rhombohedral Bi2SSe2 (No. 160), 2D slab, 2-layer slab by HSE06+D3 (remark: doubtful) => electron affinity (EA) 5.53 eV
HfTiO4 (Pnc2), neutral O vacancy (next to 1 Hf and 2 Ti), 24-atom cell by DFT-HSE06 => average outward relaxation of the first-neighbor shell around the defect 0.050 angstrom, displacement d_max of the most displaced host atom 0.254 angstrom
scheelite-type potassium perrhenate by DD-r2SCANH => theoretical width of the largest electronic gap close to E_F 7.634 eV, theoretical gap between the highest occupied and lowest unoccupied levels 7.634 eV
monoclinic tungsten molybdenum sulfide WMo2S6 (No. 8), neutral vacancy on the S sublattice (site 2 of 4), 36-atom supercell, referenced to the pure elements by HSE06+D3(BJ) (remark: doubtful: it includes the strain energy of another functional's geometry) => defect formation enthalpy ΔH_f 3.82 eV
rhombohedral tin disulfide (No. 166), vanadium substituting for Sn (site 2 of 2), site fraction 1/12 by r2SCAN+D3(BJ) (remark: doubtful) => total spin moment m_s of the cell 1 Bohr magnetons, maximum local spin moment 1.103 Bohr magnetons
Li2MgIn (Fm-3m), (110) surface, 14.1 Å film by HSE12s+SOC => workfunction 3.79 eV
MgVI4, sheet by HSEsol => ionization potential 6.38 eV
tetragonal Sc2Pt9Ni intermetallic (No. 123), Ta substituting for Sc, site fraction 1/4 by vdW-DF2 (remark: doubtful) => total spin moment m_s of the cell 1.756 Bohr magnetons, maximum local spin moment 0.509 Bohr magnetons
monoclinic ordered Sn0.25Si0.25Ge0.5 (No. 8), neutral Sn-on-Si antisite defect (site 2 of 4), 32-atom supercell, referenced to the pure elements by DFT (LDA) (remark: doubtful: it includes the strain energy of another functional's geometry) => defect formation enthalpy ΔH_f -0.01 eV
tetragonal MnFeAl intermetallic (No. 129), (100) slab, 11.2 Å thin film by PET-OMat-S (machine-learned potential) => surface energy γ 2.45 J/m^2
triclinic GaSeS (No. 1), neutral vacancy on the Se sublattice (2-fold site), 36-atom supercell, referenced to the pure elements by SCAN+rVV10 (remark: doubtful: it includes the strain energy of another functional's geometry) => defect formation enthalpy ΔH_f 0.92 eV
monoclinic Sc2Pt2Ga3Al intermetallic (No. 8), (010) slab, 8.4 Å thin film by optB88-vdW => DOS near E_F (about ±0.2 eV) 0.503 states/eV per atom
trigonal ordered InP0.75As0.25(11-20) slab (No. 156), 10.5 Å thin film by PBEsol+D3(BJ) (remark: doubtful: it includes the strain energy of another functional's geometry) => surface energy γ 0.84 J/m^2
monoclinic Zn2Ge2SbAs3 (No. 5) by MACE-MPA-0 (machine-learned potential) => isotropic shear modulus μ (Hill approximation) 24.61 GPa, Hill Young's modulus E_H 64.78 GPa, maximum zone-centre vibrational frequency of the computational cell 240.5 cm^-1, mixing enthalpy with respect to I-42d ZnGeAs2 and I-42d ZnGeSb2 10.44 meV atom⁻¹, Hill-averaged Poisson ratio 0.316, polycrystalline longitudinal sound velocity 4.194 km s⁻¹
La8AgCu2 (C2/m), (110) surface, 14.8 Å film by DFT-HSE06 => theoretical E_gap 0.00 eV
Sn3Pt2S10 (C2/m), As substituting for S (site 1 of 5), 1 in 30 by r2SCAN+D3(BJ) => substitution energy E_sub 2.25 eV